Si2Cl6 adsorbate on a hydroxylated monoclinic HfO2(-111) surface with terminal and bridging OH coverages of 2.3 and 2.3 per nm², respectively, coverage 0.76 per nm², intact; ωB97M-V//r²SCAN+rVV10 (remark: not checked against measurements; partly dissociated, with a bond stretched by over 18%; at best metastable, as a reacted form is lower in r2SCAN+rVV10); adsorbate binding energy E_b (more negative = stronger binding): -2.09 eV